crystal; symmetry; system; functional; result
Mo1 Na1 O1 S1; R3m; biaxially strained by +2% in the (0001) plane; r2SCAN; V/N 14.0 A^3/atom
Ge1 Mn1 Ni1 V1; F-43m; under an applied pressure of 16 GPa; PBE; "cell length a 5.665 Å; mass density 8.665 g/cm3; average distance from each atom to its closest neighbor 2.453 Å; average distance from the Ge site to its 8 nearest neighbors 2.453 Å"